Simulation summary

Calculations on a S_As-V_Ga pair in zinc-blende gallium monoarsenide (charge 0, spin 1, about Cs symmetry, nucleus: As with 4 Ga at 2.45 to 2.47 Å, 4.07 Å from the atom with the most spin, mean of 2 alike) with PBEsol on HSE06 geometries (remark: the ground state is unsure) yield a quadrupole coupling constant e²qQ/h of ⁷⁵As of 6.97 MHz and a N↑ − N↓ in the atom's Voronoi cell of 0.040 electrons.